Computed values

rev-vdW-DF2 predicts that AlCl3 adsorbed on Al/Co-terminated CoAl(110) precovered with 6.6 Cl per nm² (0.91 nm² cell) (remark: the layer rearranges into a higher form than its reference, and a lower one may exist; an adsorbed state may be short-lived) has a shortest Al–Co bond length between adsorbate and surface of 2.36 Å, a shortest bond between an Al atom of the adsorbate and an Al atom of the surface of 3.04 Å, a shortest Cl–Al bond length between adsorbate and surface of 2.45 Å and a longest intra-adsorbate Al-Cl bond length of 2.29 Å.